Compound  Symmetry  Functional  Net moment [μB/atom]
K₂AgBr₄ (potassium silver bromide)  No. 123  r2SCAN+rVV10  0.00
ScFeGe (scandium iron germanide)  No. 129  r2SCAN  0.00
Ra₂NpO₂(PO₄)₂  No. 12  r2SCAN  0.07
Ba-Pd-Sn compound Ba₈PdSn₂  No. 12  r2SCAN  0.08
RbTl3U2Se6  C2/m  r2SCAN+rVV10  0.00
Fe-Pt-In compound Fe₂Pt₉In  No. 123  r2SCAN  0.00
TiVO₄ (titanium vanadium oxide)  No. 1  r2SCAN+U  0.17
La₂CuIrO₆ (lanthanum copper iridium oxide)  No. 11  r2SCAN+U  0.10
Fe4Rh2GaSi  P-4m2  r2SCAN  1.33
CePdIn4  Cmcm  r2SCAN  0.00
Cu₃Ga₂(SeO₃)₆  No. 14  r2SCAN+U  0.00
AgInAlSe₄ (silver indium aluminum selenide)  No. 82  r2SCAN+rVV10  0.08
Ca₃SbO₆  No. 12  r2SCAN  0.10
K₂MnU₃O₁₁ (potassium manganese uranium oxide)  No. 167  r2SCAN+U  0.29
ZrCoIr2  P4/mmm  r2SCAN  0.00
ordered Sr₁.₅Ca₀.₅Ga  No. 71  r2SCAN  0.04
TiNi2Al3  P4/mmm  r2SCAN  0.00
Pu₂O(PO₄)₂  No. 64  r2SCAN  0.62
La₈Sb₅Te  No. 82  r2SCAN+rVV10  0.09
C₆H₁₀Br₄FeN₂  No. 11  r2SCAN+rVV10  0.00
NbMnRuSi (niobium manganese ruthenium silicide)  No. 216  r2SCAN  0.00
V-Fe-Au compound V₂Fe₂Au  No. 127  r2SCAN  0.18
NiRe₂O₈ (nickel rhenium oxide)  No. 12  r2SCAN+U+rVV10  0.18
NbVFe4  F-43m  r2SCAN  0.90